DFT results

When the reaction RuO4 → RuO4* (in which the surface's Si-N bond parts) at a full inhibitor layer of methanesulfonic acid (bound by MeSO3H + NH2* → CH3SO3* + NH3; 3.4 per nm²) on amorphous Si3N4 with surface densities of 4.3 NH2 and 4.3 NH per nm² (1.16 nm² cell) is calculated with optB88-vdW//r2SCAN+rVV10 (remark: not checked against measurements; a structure isn't fully relaxed; from a constrained structure, not a true saddle; its edge-sharing tetrahedra may be unusually reactive; its electronic state is in doubt; one patch of a glass that a learned potential made; other bonds change too; the slab has a lower form), the transition-state energy relative to the separated reactants is 5.08 eV, the E_TS − E_IS, with the adsorbed state as initial state (IS) is 5.70 eV and the change in transition-state energy due to the inhibitor (inhibited − uninhibited, most favorable site on each) is 4.90 eV.
We ran r2SCAN + T-matrix and Boltzmann transport on a tin dopant on a phosphorus site in cubic gallium monophosphide (charge -1, no free-carrier scattering, 1e20 defects/cm³) (remark: this method missed its lab check on dopants that give free carriers; the defect's scattering is probably a little low) and found that its lattice thermal conductivity at 300 K with defect scattering from force-constant changes only is 70.2 W/(m·K).
When the reaction In(CH3)3(g) → In(CH3)2* + CH3* (dissociative adsorption; In(CH3)2 goes to the As atom and CH3 to the Ga atom) at a threefold atom at the trench's edge and the dimer atom that it bears (bare Ga and bare As) on bare GaAs(001)-β2(2×4) (2.55 nm² cell) is calculated with r2SCAN+rVV10, the zero-point vibrational contribution to ΔE_ads in the pre-reaction state is 0.02 eV and the ΔZPE of reaction (separated reactants → product) is 0.06 eV.
We ran HSE06 on r2SCAN geometries (VASP) on Te on Si's site at the single Shockley stacking fault (3,1) on (0001) in SiC (space group P63mc) (4H polytype, Zhdanov numbers counted towards the Si face, charge 0, relative to its cubic site in the bulk) (remark: not checked against measurements; a lower structure may be missing) and found that its relative defect energy ΔE at a cubic (k) site 0.9 Å from the fault mid-plane towards the anion-polar face is -0.189 eV and its segregation energy in a hexagonally stacked layer 1.6 Å from the fault centre towards the cation face is -0.093 eV.
We ran transition-state theory on HSE06-D3(BJ)//r2SCAN+rVV10 on dichlorobis(cyclopentadienyl)hafnium adsorbed on amorphous Ta2O5 with 4.7 OH per nm² (1.27 nm² cell) (remark: not checked against measurements; one patch of a glass that a learned potential made; the slab has a lower form) and found that its Arrhenius E_des for intact molecular desorption at 250 °C is 1.64 eV, its log10 of the rate coefficient for molecular desorption in s⁻¹ at 150 °C is -1.3, its log10 of the rate coefficient for molecular desorption in s⁻¹ at 250 °C is 2.5, its log10 of the rate coefficient for molecular desorption in s⁻¹ at 350 °C is 5.0 and its log10 of the rate coefficient for molecular desorption in s⁻¹ at 450 °C is 6.8.
We ran ωB97M-V/SMD//B3LYP-D4 with no outer waters on the aqueous conversion of [YF5(H2O)]²⁻ (octahedral, singlet) to [YF5]²⁻ (trigonal bipyramidal, singlet) (balanced by liquid water) (remark: not checked against measurements) and found that its standard-state Gibbs free energy change (25 °C) is 5.5 kJ/mol.
We ran r2SCAN+rVV10 on B3-type AlN with cation-site occupancies of 16.7% Sr and 16.7% Zr (stress-free, one quasi-random Al32Sr8Zr8N48 cell) and found that its cell volume per cation is 25.11 Å³.
We ran one-shot HSE06 on r2SCAN+rVV10 orbitals and geometries on a free-standing (101) film of 6 cation layers cut from tetragonal (P42/nmc) Hf0.5Zr0.5O2 (indexed on a 3.6 × 3.6 × 5.2 Å cell, Hf and Zr in alternate planes, bare, doped with 1 Ti for Hf per 45 Å² cell, dopants in the second cation layer) (remark: not checked against measurements; the k-mesh can miss a band edge) and found that its ionisation potential of the dopant-side surface is 7.90 eV, its ionisation energy of the far face is 7.84 eV, its electron affinity of the surface near the dopants is 2.79 eV, its electron affinity E_ea of the film face away from the dopants is 2.73 eV and its computed band-gap energy (counting any surface states) is 5.1 eV.
We ran r2SCAN+rVV10 on the reaction [C2H3O2]* + Hf(NMe2)4 → NMe2* + [C2H3O2]Hf(NMe2)3* (Hf(NMe2)4 = tetrakis(dimethylamido)hafnium) at a full inhibitor layer of acetic acid (bound by AcOH → C2H3O2* + ½ H2; 7.6 per nm²), less one molecule per cell, on clean (0001) surface of ruthenium (1.57 nm² cell) and found that its QTAIM charge of the reacting Ru atom at the transition state is 0.10 e, its QTAIM charge of the reacting O atom at the transition state is -1.29 e, its QTAIM charge of the reacting Hf atom at the transition state is 2.47 e and its QTAIM charge of the reacting N atom at the transition state is -1.11 e.
We ran r²SCAN on an O atom (bonded to 2 Ga and 1 Zn; 2.76 Å from the defect) at an O vacancy holding one H (charge +1; as H on metal; the missing O was bonded to 2 Ga and 2 Zn; nearest metals Ga at 1.8 Å, Zn at 2.1 Å, Ga at 2.4 Å, Zn at 2.6 Å and Ga at 3.4 Å) in amorphous Ga-Zn oxide (Ga:Zn = 2:1) (remark: not checked against measurements; a learned potential made the glass; without the cell's charged background, about 0.2 eV higher per unit of positive charge; with the core hole its sign may differ) and found that its initial-state O 1s core-level binding energy shift relative to the O average in the defect-free film is -0.25 eV and its defect-induced initial-state shift in the O 1s binding energy of the same atom is 0.33 eV.
When pseudomorphic Al on Mo(110) is calculated with rev-vdW-DF2 (remark: the same calculation in r2SCAN+rVV10 missed its lab check on wetting; a layer relaxed to another structure in this method), the ΔE per atom for adding monolayer 3 from unstrained bulk metal is 0.04 eV.
When fluorine at an interstitial site in cubic boron monoarsenide (charge +1, no free-carrier scattering, 1e20 defects/cm³) is calculated with r2SCAN + T-matrix and Boltzmann transport (remark: this method missed its lab check on dopants that give free carriers; rough, as an atom is too loosely held to be harmonic; its structure depends on the supercell's size), the mean defect-induced phonon scattering rate at 1.5 THz is 0.12 ns⁻¹, the mean defect-induced phonon scattering rate at 2 THz is 0.43 ns⁻¹, the mean defect-induced phonon scattering rate at 3 THz is 6.2 ns⁻¹, the mean defect-induced phonon scattering rate at 4 THz is 55 ns⁻¹, the mean defect-induced phonon scattering rate at 6 THz is 49 ns⁻¹ and the mean defect-induced phonon scattering rate at 8 THz is 41 ns⁻¹.
We ran r²SCAN on an O atom (bonded to 1 In and 3 Zn; 3.27 Å from the defect) at an O vacancy (charge 0; the missing O was bonded to 1 In, 1 Ga and 2 Zn; nearest metals Ga at 1.7 Å, Zn at 1.7 Å, In at 1.8 Å, Zn at 2.3 Å and In at 3.4 Å) in In-Ga-Zn oxide (amorphous, 1:1:2 metal atomic ratio) (remark: not checked against measurements; a learned potential made the glass; with the core hole its sign may differ) and found that its initial-state O 1s core-level binding energy shift relative to the O average in the defect-free film is -0.40 eV and its defect-induced initial-state shift in the O 1s binding energy of the same atom is -0.22 eV.
When the reaction O-H* + Hf(MeCp)2Me(OMe) → O-Hf(MeCp)2(OMe)* + CH4 (Hf(MeCp)2Me(OMe) = methoxo(methyl)bis(methylcyclopentadienyl)hafnium) on hydroxylated m-ZrO2(-111) surface (4.5 bridging OH/nm²) (1.33 nm² cell) is calculated with r2SCAN+rVV10 (remark: other bonds change too), the Hf–O bond length of the newly formed bond in the product is 1.92 angstrom.
We ran scalar-relativistic LDA on a pair of neutral Si and V atoms in vacuum (lowest electronic state found, head-on collision, by centre-of-mass energy) (remark: not checked against measurements) and found that its closest-approach distance at 1000 eV is 0.4389 angstrom and its closest-approach distance at 3000 eV is 0.2874 angstrom.
We ran RPBE//rev-vdW-DF2 on the reaction AlH(acac)* → Al(acac)* + H* on Al/Co-terminated CoAl(110) (acac: acetylacetonate) (remark: this method puts whole depositions too far uphill) and found that its ΔE_rxn (species adsorbed separately) is -0.09 eV.